Calculations on TiVGaC (No. 62) with DFT (r2SCAN) yield a net spin moment of 0.00 μB per atom. With r2SCAN+rVV10, we obtain for Rb6Sn2O3Br4 (No. 164) a net spin moment of 0.00 μB per atom. Calculations on Pr7O8Te2 (No. 107) with r2SCAN+rVV10 (remark: 4f moments left out; the magnetic order is undecided) yield a net spin moment of 0.04 μB per atom. Calculations on Li2PbW3O12 (No. 13) with r2SCAN+U yield a net spin moment of 0.00 μB per atom. With DFT (r2SCAN), we obtain for K3Ir2H9 (R-3c) a net spin moment of 0.00 μB per atom. With DFT (r2SCAN), we obtain for BaSc2Te4 (No. 63) a net spin moment of 0.00 μB per atom. Calculations on YGe (No. 141) with DFT (r2SCAN) (remark: the magnetic order is undecided) yield a net spin moment of 0.08 μB per atom. Calculations on WTeO6 (No. 148) with hybrid DFT (HSE06) yield a net spin moment of 0.00 μB per atom. Calculations on NiIrPt3Cu9Ga2 (No. 6) with r2SCAN+rVV10 yield a net spin moment of 0.00 μB per atom. With DFT (r2SCAN), we obtain for WMo2GeSi5 (No. 65) a net spin moment of 0.00 μB per atom. With hybrid DFT (HSE06), we obtain for BaSrLaAlO5 (Pbcm) a net spin moment of 0.00 μB per atom. With r2SCAN+rVV10, we obtain for CsAs2S3 (No. 44) a net spin moment of 0.00 μB per atom. Calculations on CuHgSiPS2 (No. 4) with hybrid DFT (HSE06) yield a net spin moment of 0.00 μB per atom. With r2SCAN+rVV10, we obtain for MoN2 (No. 194) a net spin moment of 0.00 μB per atom. Calculations on ScAlWO6 (No. 163) with DFT (r2SCAN) yield a net spin moment of 0.00 μB per atom. Calculations on Pt3GaSi5 (No. 44) with DFT (r2SCAN) yield a net spin moment of 0.00 μB per atom. Calculations on KSnOF3 (Pnma) with hybrid DFT (HSE06) yield a net spin moment of 0.00 μB per atom. Calculations on Ba2TiNbO6 (No. 225) with DFT (r2SCAN) yield a net spin moment of 0.00 μB per atom. With DFT (r2SCAN), we obtain for AcSCl (No. 216) a net spin moment of 0.00 μB per atom. Calculations on PKU-5 (Al4B6O15) with DFT (r2SCAN) yield a net spin moment of 0.00 μB per atom. With r2SCAN+rVV10, we obtain for TeO3 (No. 204) a net spin moment of 0.00 μB per atom. Calculations on Lu3O (P-3m1) with DFT (r2SCAN) yield a net spin moment of 0.00 μB per atom. With hybrid DFT (HSE06), we obtain for scheelite-type LuVO4 (I41/a) a net spin moment of 0.00 μB per atom. Calculations on Lu2InSi2 (Pbam) with DFT (r2SCAN) yield a net spin moment of 0.00 μB per atom. With r2SCAN+rVV10, we obtain for Rb2Ga7Te (No. 64) a net spin moment of 0.00 μB per atom. Calculations on Cs2Ag2TeS (Pmma) with HSE06+D3 yield a net spin moment of 0.00 μB per atom. With DFT (r2SCAN), we obtain for BaSrPdTiO6 (No. 216) a net spin moment of 0.00 μB per atom. Calculations on Ga4SnGeS2 (No. 82) with DFT (r2SCAN) yield a net spin moment of 0.00 μB per atom. Calculations on Sc9Zr4Re23 (P31m) with DFT (r2SCAN) yield a net spin moment of 0.00 μB per atom. With DFT (PBEsol), we obtain for ScTi2Ru4Bi (No. 139) a net spin moment of 0.00 μB per atom. Calculations on Fe3NiSi4 (No. 146) with DFT (r2SCAN) yield a net spin moment of 0.27 μB per atom. Calculations on MnW7Se16 (P-6m2) with r2SCAN+rVV10 (remark: the magnetic order is undecided) yield a net spin moment of 0.04 μB per atom.